DFT results

* ScZn2 in P6_3/mmc: r²SCAN room-temperature resistivity 49 μΩ-cm
* 1T-SiTe2 in P-3m1: PBEsol+SOC room-temperature resistivity 64 μΩ-cm
* LaCu2Si2 in I4/mmm: r²SCAN room-temperature resistivity 13 μΩ-cm
* Sr3Pd2P4 in C2/m: r²SCAN room-temperature resistivity 84 μΩ-cm
* Nb2Si in I4/mcm: r²SCAN room-temperature resistivity 44 μΩ-cm
* TiP in P6_3/mmc: r²SCAN room-temperature resistivity 27 μΩ-cm
* omega-Hf: PBEsol+SOC room-temperature resistivity 37 μΩ-cm; vs observed: Hf (hcp, P63/mmc): resistivity 29.6 μΩ cm
* Zr2SbP in P63/mmc: PBEsol+SOC room-temperature resistivity 30 μΩ-cm
* Ca3AuIn3Ge2 in P-62m: PBEsol+SOC room-temperature resistivity 24 μΩ-cm
* NbO in Pm-3m: r²SCAN room-temperature resistivity 19 μΩ-cm; vs observed: resistivity 13 μΩ cm (NaCl type, 300 K)
* ThCr2Si2 in I4/mmm: PBEsol room-temperature resistivity 97 μΩ-cm
* Y2AlSi2 in Immm: r²SCAN room-temperature resistivity 26 μΩ-cm
* ordered TiGe0.5Si0.5 in P2_1/m: r²SCAN room-temperature resistivity 27 μΩ-cm
* Ta5Mo4Mn in P4/mmm: PBEsol+SOC room-temperature resistivity 5 μΩ-cm
* LaNi2Si in R-3m: r²SCAN room-temperature resistivity 16 μΩ-cm
* Hf4GaGe in I422: r²SCAN room-temperature resistivity 31 μΩ-cm
* CaSi3 in I4/mmm: r²SCAN room-temperature resistivity 28 μΩ-cm
* Sn2Se3 in P-3m1: PBEsol+SOC room-temperature resistivity 72 μΩ-cm
* omega-phase Zr: r²SCAN room-temperature resistivity 41 μΩ-cm; vs observed: Zr (hcp, P63/mmc): resistivity 40 μΩ cm (293 K)
* Ni3In2Sn in P6/mmm: PBEsol+SOC room-temperature resistivity 10 μΩ-cm
* BaPd2In3 in Cmcm: r²SCAN room-temperature resistivity 42 μΩ-cm
* rock-salt CdTe: PBEsol+SOC room-temperature resistivity 95 μΩ-cm
* SmMgPd in P-62m: r²SCAN room-temperature resistivity 62 μΩ-cm
* orthorhombic MnCoGe: PBEsol room-temperature resistivity 34 μΩ-cm
* Er4Sb3 in I-43d: r²SCAN room-temperature resistivity 120 μΩ-cm
* PtAg7 in Fm-3m: r²SCAN room-temperature resistivity 3 μΩ-cm
* Ir3Si in I4/mcm: r²SCAN room-temperature resistivity 79 μΩ-cm
* BaPtSi3 in I4mm: PBEsol+SOC room-temperature resistivity 25 μΩ-cm
* TaGe in P2_13: PBEsol+SOC room-temperature resistivity 22 μΩ-cm
* Fe8N in I4/mmm: PBEsol room-temperature resistivity 30 μΩ-cm; vs observed: Fe8N (α''-martensite, bct, I4/mmm): resistivity 30 μΩ cm (film)
* ordered Ba0.5Ca0.5Ag2 in P6/mmm: r²SCAN room-temperature resistivity 14 μΩ-cm
* CrB-type YSi in Cmcm: r²SCAN room-temperature resistivity 24 μΩ-cm; vs observed: resistivity 51 μΩ cm (293 K)